Crystal  System  Functional  Remark  Energy of adsorption before the reaction step (negative if bound) [eV]
a-SiO2 surface, OH coverage 4.1 nm⁻²  etch step (*O)2SiF(OH) + HCl(g) → (*O)2SiClF + H2O(g) (HCl replacing OH), starting geometry around one Si atom: Si-F bond of 1.59 Å, Si-O bonds of 1.59, 1.61 and 1.63 Å, in a cell of 1.45 nm²  ωB97M-V//r²SCAN+rVV10  not checked against measurements; one patch of a glass that a learned potential made; one site of one small amorphous model; the reference surface relaxed to a lower form; the surface is metastable, as it has a lower form  -0.41